According to r2SCAN+SOC, Sc4Co2In5 in P2/m has an orbital moments (spins along [1 0 −0.06], Co) of 0.055 μB and an orbital moments (spins along [0.20 0 1], Co) of 0.059 μB. According to r²SCAN, a neutral missing tantalum atom in triclinic Ta<sub>2</sub>Bi<sub>4</sub>O<sub>11</sub> in P-1 (Ta-rich chemical potentials, position 2i, (x, y, z) = (0.41, 0.2, 0.69)) (remark: ends as Bi on Ta's site beside a vacancy of Bi) has a change of net moment of 1 μB. At the r2SCAN+SOC level, monoclinic CrPO<sub>4</sub>·H<sub>2</sub>O in C2/c shows a magnetic anisotropy energy of 0.027 meV per magnetic atom. According to r²SCAN, NaPuWMoO8 in I-4 has a cohesive energy of 5.99 eV/atom and a density of 7.05 g/cm³.